Computed values

- Ti3MnCr4 in Im-3m, No. 229: MACE-MPA-0 (machine-learned potential) formation energy 0.05 eV/atom
- CaAuAl2 in Cmcm, No. 63: PET-MAD-S 1.6 (machine-learned potential) formation energy -0.61 eV/atom